First-principles data

compound; symmetry; method; net spin moment [μB per atom]
CoCu5Al4; C2/m; hybrid DFT (HSE06); 0.19
TaVSi; P-62m; DFT (PBEsol); 0.09
Nd₂O₂S (neodymium oxysulfide); P3̄m1; r²SCAN-L; 1.20
strontium lanthanum cobalt hydride (SrLaCoH₆); F4̄3m; DFT (PBEsol); 0.06